{"compound": "amorphous form of HfOF2", "system": "reaction HfCl3* + F* → Hf vacancy + HfFCl3(g) at a top Hf atom (originally bonded to 6 F), simulation cell with a 1.39 nm² cross-section parallel to the surface", "method": "ωB97M-V//r²SCAN+rVV10", "remark": "not checked against measurements; one site of one small amorphous model", "energy to desorb the etch product [eV]": 2.96}
{"compound": "GaI3 adsorbed on bare Cu(111)", "system": "coverage 1.14 per nm², reacted: split into GaI (on Cu) and 2 × I (on Cu), 2 Ga-I bonds opened", "method": "r²SCAN+rVV10", "remark": "this method missed its lab check; counts from the monomer, though the vapour can be largely dimers; other products may be lower", "reactive chemisorption energy, gas-phase reference (negative = exothermic) [eV]": -3.74}
{"compound": "reaction Al(iPr-amd)I2* → AlI2* + iPr-amd* on Al-terminated θ-CuAl2(001)", "system": "iPr-amd: N,N'-diisopropylacetamidinate", "method": "harmonic transition-state theory on optB88-vdW//rev-vdW-DF2", "remark": "the same calculation in rev-vdW-DF2 missed its lab check on barriers; the saddle has no imaginary mode on a rigid slab; the surface itself rearranges; further bonds break past the saddle", "decadic logarithm of the forward rate coefficient in s⁻¹ at 200 °C": 1.7, "decadic logarithm of the forward rate coefficient in s⁻¹ at 300 °C": 3.8, "decadic logarithm of the forward rate coefficient in s⁻¹ at 400 °C": 5.3, "log10 kb (s⁻¹ per site, unit coverages) at 300 °C": -2.4, "reactive sticking coefficient at 300 °C (log10)": -5.1}
{"compound": "a-InGaZnO4 (cooling rate 270 K/ps)", "system": "O atom (neighbours Ga at 1.87 Å (which has 4 O), Ga at 1.88 Å (4 O), Zn at 2.01 Å (3 O); 2.83 Å from the defect) at an O vacancy (charge +1; the missing O was bonded to 1 In and 3 Zn; nearest metals In at 1.6 Å, Zn at 1.9 Å, Zn at 2.3 Å, Zn at 2.4 Å and Ga at 3.6 Å)", "method": "DFT-r2SCAN", "remark": "a learned potential made the glass; this form is never the stable one in HSE06", "s-projected atomic spin population (PAW sphere) [electrons]": 0.005, "p contribution to the atom's net spin in its projector augmented-wave (PAW) sphere [electrons]": 0.064}